CuSnP in No. 63 by r²SCAN+rVV10 => total magnetic moment per atom 0.00 Bohr magnetons per atom
Mn3P2 in P-3m1 by r2SCAN meta-GGA => total magnetic moment per atom 0.00 Bohr magnetons per atom
NaBaAlWO6 in P4/nmm by r2SCAN meta-GGA => total magnetic moment per atom 0.00 Bohr magnetons per atom
VBN2 in No. 186 by r2SCAN meta-GGA => total magnetic moment per atom 0.00 Bohr magnetons per atom
MgTa2Mn in No. 129 by r2SCAN meta-GGA (remark: the magnetic order is undecided) => total magnetic moment per atom 0.00 Bohr magnetons per atom
platinum(II) sulfate in No. 84 by HSEsol => total magnetic moment per atom 0.00 Bohr magnetons per atom
AuMoN in No. 162 by r2SCAN meta-GGA => total magnetic moment per atom 0.00 Bohr magnetons per atom
PtSnS2 in I4/mmm by r²SCAN+rVV10 => total magnetic moment per atom 0.00 Bohr magnetons per atom
CaPbCu2F8 in No. 124 by r²SCAN+U (remark: the magnetic order is undecided) => total magnetic moment per atom 0.00 Bohr magnetons per atom
Ir2Au3 in P4/nmm by DFT (PBEsol) => total magnetic moment per atom 0.00 Bohr magnetons per atom
thallium bismuth selenide in No. 194 by r²SCAN+rVV10 => total magnetic moment per atom 0.00 Bohr magnetons per atom
Li8Mn3Si4O15 in Cm by HSE06 hybrid DFT (remark: the magnetic order is undecided) => total magnetic moment per atom 0.17 Bohr magnetons per atom
PdPt2Au in No. 65 by r2SCAN meta-GGA => total magnetic moment per atom 0.00 Bohr magnetons per atom
Mn4WN5 in I-4 by r2SCAN meta-GGA => total magnetic moment per atom 0.00 Bohr magnetons per atom
WRe3C2 in No. 194 by r2SCAN meta-GGA => total magnetic moment per atom 0.00 Bohr magnetons per atom
Sr2InAlO5 in No. 60 by r2SCAN meta-GGA => total magnetic moment per atom 0.00 Bohr magnetons per atom
EuPtTiTe5 in No. 6 by r2SCAN meta-GGA (remark: the magnetic order is undecided) => total magnetic moment per atom 0.88 Bohr magnetons per atom
Co3Ni3C in No. 164 by r2SCAN meta-GGA (remark: the magnetic order is undecided) => total magnetic moment per atom 1.10 Bohr magnetons per atom
Bi2Cu2O5 in No. 45 by r²SCAN+rVV10 => total magnetic moment per atom 0.00 Bohr magnetons per atom
Au2SnO4 in P21 by r²SCAN+rVV10 => total magnetic moment per atom 0.00 Bohr magnetons per atom
Cr3Zn3C in No. 227 by r2SCAN meta-GGA => total magnetic moment per atom 0.00 Bohr magnetons per atom
Fe2AlSn in Fm-3m by r2SCAN meta-GGA => total magnetic moment per atom 0.00 Bohr magnetons per atom
La2ScN3 in No. 164 by r2SCAN meta-GGA => total magnetic moment per atom 0.00 Bohr magnetons per atom
YCu in No. 141 by r2SCAN meta-GGA (remark: the magnetic order is undecided) => total magnetic moment per atom 0.04 Bohr magnetons per atom